* Ba2YbCmO6 (Fm-3m): r2SCAN shifted to the HSE06 gap limiting efficiency of a 0.5-micrometre-thick solar cell based on the direct absorption spectrum 24.9 %
* AlTi₂O₄ (I4̄): r2SCAN+U shifted to the HSE06 gap limiting efficiency of a 0.5-micrometre-thick solar cell based on the direct absorption spectrum 32.2 %
* Ra₂PuAmO₆ (Fm3̄m): r2SCAN shifted to the HSE06 gap limiting efficiency of a 0.5-micrometre-thick solar cell based on the direct absorption spectrum 27.0 %